Cs₃PuS₃ (#2) was studied in r2SCAN+rVV10, where its closest Pu–S contact distance equals 2.60 Å and its closest Cs–S contact distance equals 3.34 Å.